Y2PtAg (Fm-3m) / HSE / formation energy -0.85 eV atom⁻¹